First-principles data

At the transition-state theory on r²SCAN+rVV10 level, the reaction Ru(tmm)(CO)3 → C7H5O3Ru* + H* (by C-H scission; Ru(tmm)(CO)3 = tricarbonyl(trimethylenemethane)ruthenium) at a full inhibitor layer of butanethiol (bound by BuSH → C4H9S* + ½ H2; 6.1 per nm²) on clean (110) surface of tungsten (1.48 nm² slab cell, gas phase at 10 Pa) (remark: not checked against measurements; a structure isn't fully relaxed; from a constrained structure, not a true saddle; the final products' energy is unknown; with estimated vibrations) shows a log10 of the site-normalized net reaction rate in s⁻¹ at 150 °C, with competing channels neglected of -50.4, a log10 of the site-normalized net reaction rate in s⁻¹ at 250 °C, with competing channels neglected of -41.4 and a log10 of the site-normalized net reaction rate in s⁻¹ at 350 °C, with competing channels neglected of -35.3.
At the rev-vdW-DF2//r²SCAN+rVV10 level, the reaction RuO4 → RuO3* + O* at a full inhibitor layer of methanesulfonic acid (bound by MeSO3H → CH3SO3* + ½ H2; 5.6 per nm²) on pristine TiN(100) (1.78 nm² of surface per supercell) (remark: not checked against measurements; from a constrained structure, not a true saddle; its electronic state is in doubt; the adsorbed precursor is ionized, so this holds only at about one per cell) shows a reaction barrier from the adsorbed state of 4.48 eV.
According to optB88-vdW//r²SCAN+rVV10, the reaction [C4H9S]* + Ru(tmm)(CO)3 → [C4H9S]Ru(tmm)(CO)2* + CO (Ru(tmm)(CO)3 = tricarbonyl(trimethylenemethane)ruthenium) at a full inhibitor layer of butanethiol (bound by BuSH → C4H9S* + H*; 0.8 per nm²) on unpassivated a-HfO₂ slab without adsorbates (1.19 nm² of surface per supercell) (remark: not checked against measurements; one patch of a glass that a learned potential made) has an adsorbed-product state energy with respect to the isolated reactants of -0.52 eV and a reaction energy between isolated reactants and isolated products of -0.22 eV.
At the transition-state theory on optB88-vdW//r²SCAN+rVV10 level, the reaction [C6H5O]* + HfCl4 → Cl* + [C6H5O]HfCl3 at a full inhibitor layer of phenol (bound by phenol → C6H5O* + ½ H2; 4.7 per nm²) on clean (111) surface of copper (1.48 nm² slab cell, gas phase at 10 Pa) (remark: not checked against measurements; a lower path may exist; from a constrained structure, not a true saddle; the top may be a constrained point on the way into the layer; with estimated vibrations) shows an Arrhenius activation energy at 250 °C, relative to the adsorbed state of 1.00 eV, a log10 of the rate constant from the adsorbed state in s⁻¹ at 250 °C of 3.5, a decadic logarithm of the reverse reaction rate constant, k in s⁻¹, at 250 °C of -2.7 and a log10 of the reactive sticking coefficient at 250 °C of -9.0.
At the transition-state theory on HSE06-D3(BJ)//r²SCAN+rVV10 level, the reaction AlH3(NMe3) → AlH3* + NMe3 (AlH3(NMe3) = trihydrido(trimethylamine)aluminium) at a full inhibitor layer of (dimethylamino)trimethylsilane (bound by SiMe3(NMe2) + H* → SiC3H9* + C2H7N; 0.7 per nm²) on methylated a-SiO₂ (SiOCH model) with 2.8 Si-CH₃ and 1.4 OH per nm² (1.45 nm² slab cell, gas phase at 10 Pa) (remark: not checked against measurements; no saddle was found; one patch of a glass that a learned potential made; the products lie above the transition state; the slab may have a lower form; with estimated vibrations) shows a log10 of the site-normalized net reaction rate in s⁻¹ at 150 °C, with competing channels neglected of -4.0, a log10 of the site-normalized net reaction rate in s⁻¹ at 250 °C, with competing channels neglected of -2.9 and a log10 of the site-normalized net reaction rate in s⁻¹ at 350 °C, with competing channels neglected of -2.2.
According to optB88-vdW//r²SCAN+rVV10, the reaction [C8H17S]* + RuO4 → [C8H17S]ORuO3* at a full inhibitor layer of 1-octanethiol (bound by OctSH → C8H17S* + ½ H2; 5.7 per nm²) on clean (0001) surface of ruthenium (1.57 nm² of surface per supercell) (remark: not checked against measurements; the top may be a constrained point on the way into the layer) has a TS energy relative to separated reactants of 0.44 eV.
At the transition-state theory on optB88-vdW//r²SCAN+rVV10 level, the reaction [C4H9S]* + MoO2Cl2 → Cl* + [C4H9S]MoO2Cl at a full inhibitor layer of butanethiol (bound by BuSH → C4H9S* + ½ H2; 5.7 per nm²) on clean (111) surface of iridium (1.59 nm² slab cell, gas phase at 10 Pa) (remark: not checked against measurements; from a constrained structure, not a true saddle; the top may be a constrained point on the way into the layer; with estimated vibrations) shows an Arrhenius activation energy at 400 °C, relative to the adsorbed state of 2.59 eV, a log10 of the rate constant from the adsorbed state in s⁻¹ at 400 °C of -7.2 and a log10 of the reactive sticking coefficient at 400 °C of -19.6.
At the optB88-vdW//r²SCAN+rVV10 level, tetrakis(dimethylamido)hafnium adsorbed on a full inhibitor layer of aniline (bound by aniline → C6H6N* + H*; 3.6 per nm²), less one molecule per cell, on bare CoSi2(111), ending in a Si-Co-Si trilayer (1.10 nm² cell) (remark: not checked against measurements) shows a non-dissociative adsorption energy (negative if bound) of -1.21 eV.